Relaxed structures from a DFT study of these cases:
- cleavage on the (100) plane of NiSi2 (Fm-3m); fluorite-type structure
- the (100) surface of NiSi2 (Fm-3m); fluorite-type structure

They can include metastable forms, forms that only their symmetry keeps from distorting, and reference structures, such as a clean host or a free molecule. Many lattices were held, and may come from another functional. Learned potentials proposed many of the starting structures, and made any amorphous part.

A slab (6 Ni and 12 Si atoms), relaxed in r2SCAN with the first 4 atoms held:
18
Lattice="3.8068 0 0 0 3.8068 0 0 0 28.7" pbc="T T F"
Ni 0 0 12.98
Si 1.903 0 14.326
Si 0 1.903 14.326
Ni 1.903 1.903 15.671
Si 0 1.903 6.489
Ni 0 0 7.66
Si 1.903 0 8.91
Si 0 1.903 8.956
Ni 1.903 1.903 10.336
Si 1.903 0 11.634
Si 0 1.903 11.651
Si 1.903 0 17
Si 0 1.903 17.017
Ni 0 0 18.315
Si 1.903 0 19.695
Si 0 1.903 19.741
Ni 1.903 1.903 20.991
Si 1.903 0 22.162

A slab (6 Ni and 12 Si atoms), relaxed in r2SCAN with the first 6 atoms held:
18
Lattice="3.8068 0 0 0 3.8068 0 0 0 27.3" pbc="T T F"
Ni 1.904 1.903 11.634
Si 1.904 0 12.98
Si 0 1.903 12.98
Ni 0 0 14.326
Si 1.904 0 15.671
Si 0 1.903 15.671
Ni 1.887 1.886 6.455
Si 3.791 1.889 7.572
Si 1.889 3.79 7.572
Ni 3.793 3.792 9.029
Si 3.803 1.892 10.292
Si 1.892 3.803 10.292
Ni 1.908 1.907 16.981
Si 1.908 0.004 18.338
Si 0.005 1.907 18.338
Ni 0.005 0.004 19.577
Si 1.909 0.005 21.086
Si 0.005 1.909 21.086

A slab (12 Ni and 24 Si atoms), relaxed in r2SCAN with the first 12 atoms held:
36
Lattice="3.8068 -3.8068 0 3.8068 3.8068 0 0 0 27.3" pbc="T T F"
Ni 1.903 -1.903 11.634
Ni 1.903 1.903 11.634
Si 3.807 -1.903 12.98
Si 1.903 0 12.98
Si 5.71 0 12.98
Si 3.807 1.903 12.98
Ni 0 0 14.326
Ni 3.807 0 14.326
Si 3.807 -1.903 15.671
Si 1.903 0 15.671
Si 5.71 0 15.671
Si 3.807 1.903 15.671
Ni 1.903 -1.903 6.453
Ni 1.903 1.903 6.453
Si 3.807 -1.903 7.57
Si 1.903 0 7.57
Si 5.71 0 7.57
Si 3.807 1.903 7.57
Ni 0 0 9.027
Ni 3.807 0 9.027
Si 3.807 -1.903 10.291
Si 1.903 0 10.291
Si 5.71 0 10.291
Si 3.807 1.903 10.291
Ni 1.903 -1.903 16.981
Ni 1.903 1.903 16.981
Si 3.807 -1.903 18.338
Si 1.903 0 18.338
Si 5.71 0 18.338
Si 3.807 1.903 18.338
Ni 0 0 19.577
Ni 3.807 0 19.577
Si 3.807 -1.903 21.086
Si 1.903 0 21.086
Si 5.71 0 21.086
Si 3.807 1.903 21.086

A slab (12 Ni and 24 Si atoms), relaxed in r2SCAN with the first 10 atoms held:
36
Lattice="3.8068 -3.8068 0 3.8068 3.8068 0 0 0 28.7" pbc="T T F"
Si 3.805 -1.904 12.98
Si 1.902 -0.001 12.98
Si 5.708 -0.001 12.98
Si 3.805 1.903 12.98
Ni 3.805 -0.001 14.326
Ni 7.612 -0.001 14.326
Si 3.805 -1.904 15.672
Si 1.902 -0.001 15.672
Si 5.708 -0.001 15.672
Si 3.805 1.903 15.672
Ni 5.708 -1.904 6.672
Si 3.676 -1.904 7.559
Si 1.902 -0.13 7.559
Si 5.708 0.129 7.559
Si 3.934 1.903 7.559
Ni 3.805 -0.001 9.067
Ni 7.612 -0.001 9.067
Si 3.825 -1.904 10.311
Si 1.902 0.019 10.311
Si 5.708 -0.021 10.311
Si 3.785 1.903 10.311
Ni 5.708 1.903 11.649
Ni 5.708 -1.904 11.692
Ni 5.708 -1.904 17.003
Ni 5.708 1.903 16.959
Si 3.785 -1.904 18.34
Si 1.902 -0.021 18.34
Si 5.708 0.019 18.34
Si 3.825 1.903 18.34
Ni 3.805 -0.001 19.584
Ni 7.612 -0.001 19.584
Si 3.934 -1.904 21.093
Si 5.708 -0.13 21.093
Si 1.902 0.129 21.093
Si 3.676 1.903 21.093
Ni 5.708 1.903 21.979

A slab (12 Ni and 24 Si atoms), relaxed in r2SCAN with the first 12 atoms held:
36
Lattice="3.8068 0 0 0 7.6137 0 0 0 27.3" pbc="T T F"
Ni 1.903 1.903 11.634
Ni 1.903 5.71 11.634
Si 1.903 0 12.98
Si 0 1.903 12.98
Si 1.903 3.807 12.98
Si 0 5.71 12.98
Ni 0 0 14.326
Ni 0 3.807 14.326
Si 1.903 0 15.671
Si 0 1.903 15.671
Si 1.903 3.807 15.671
Si 0 5.71 15.671
Ni 1.903 1.903 6.453
Ni 1.903 5.71 6.453
Si 1.903 0 7.57
Si 0 1.903 7.57
Si 1.903 3.807 7.57
Si 0 5.71 7.57
Ni 0 0 9.027
Ni 0 3.807 9.027
Si 1.903 0 10.291
Si 0 1.903 10.291
Si 1.903 3.807 10.291
Si 0 5.71 10.291
Ni 1.903 1.903 16.981
Ni 1.903 5.71 16.981
Si 1.903 0 18.338
Si 0 1.903 18.338
Si 1.903 3.807 18.338
Si 0 5.71 18.338
Ni 0 0 19.577
Ni 0 3.807 19.577
Si 1.903 0 21.086
Si 0 1.903 21.086
Si 1.903 3.807 21.086
Si 0 5.71 21.086

A slab (12 Ni and 24 Si atoms), relaxed in r2SCAN with the first 12 atoms held:
36
Lattice="3.8068 0 0 0 7.6137 0 0 0 27.3" pbc="T T F"
Ni 1.903 1.903 11.634
Ni 1.903 5.71 11.634
Si 1.903 0 12.98
Si 0 1.903 12.98
Si 1.903 3.807 12.98
Si 0 5.71 12.98
Ni 0 0 14.326
Ni 0 3.807 14.326
Si 1.903 0 15.671
Si 0 1.903 15.671
Si 1.903 3.807 15.671
Si 0 5.71 15.671
Ni 1.882 1.926 6.46
Ni 1.882 5.733 6.46
Si 1.885 0.021 7.58
Si 3.786 1.923 7.58
Si 1.885 3.828 7.58
Si 3.786 5.727 7.58
Ni 3.787 0.018 9.03
Ni 3.787 3.825 9.032
Si 1.887 0.005 10.296
Si 3.804 1.917 10.298
Si 1.888 3.812 10.298
Si 3.804 5.725 10.298
Ni 1.903 1.926 16.965
Ni 1.905 5.682 16.971
Si 2.071 7.609 18.309
Si 3.806 1.928 18.359
Si 1.788 3.799 18.401
Si 3.805 5.66 18.369
Ni 0.211 7.603 19.499
Ni 3.62 3.786 19.713
Si 0.517 1.683 20.893
Si 0.492 5.923 20.911
Si 2.436 4.894 21.587
Si 2.462 2.651 21.663
